Computed values

Task: estimate the TASK result for a Ge dangling bond (backed by three Si) near the interface of SiO2 on relaxed Si0.75Ge0.25(001) (0.6 Å into the Si0.75Ge0.25 from interface 2) (remark: one site in one model; shallow levels aren't counted).
Answer: thermodynamically stable charge state for EF at the Si0.75Ge0.25 valence band maximum 0.00 e and equilibrium charge state with EF at the conduction band edge of Si0.75Ge0.25 -1 e

Q: What does r²SCAN give for C on Si's site with added H near the interface of HfO2/SiO2 on Si0.75Ge0.25(001) strained to Si (d = 3.1 Å into Si0.75Ge0.25, measured from interface 1 (SiO2 on the upper (001) face of Si0.75Ge0.25)) (remark: one site in one model; shallow levels aren't counted)?
A: The thermodynamically stable charge state for EF at the Si0.75Ge0.25 valence band maximum is 0.00 e and the equilibrium charge state with EF at the conduction band edge of Si0.75Ge0.25 is -1 e.